{"compound": "wurtzite GaN", "space_group": "P63mc", "system": "Ca on Ga's site next to In on Ga's site, charge +1, spin 1, about Cs symmetry, nucleus: Ca with 5 N at 2.19 to 2.90 Å, part of the defect, 2.26 Å from the atom with the most spin", "method": "DD-PBE0 on HSE06 geometries", "remark": "the isotropic part lacks core polarization", "a_iso for calcium-43 [MHz]": -9.12, "anisotropic ⁴³Ca hyperfine constant b (A∥ = a + 2b) [MHz]": 2.94}
{"compound": "alpha-Al₂O₃", "system": "(Ca_Al–Ge_Al) defect complex, charge -1, spin 1/2, about C3 symmetry, nucleus: Ca with 6 O at 2.07 to 2.29 Å, part of the defect, 2.88 Å from the atom with the most spin", "method": "PBEsol on HSE06 geometries", "remark": "this charge is never the stable one; the isotropic part lacks core polarization", "a_iso for calcium-43 [MHz]": 0.73, "anisotropic ⁴³Ca hyperfine constant b (A∥ = a + 2b) [MHz]": -0.11}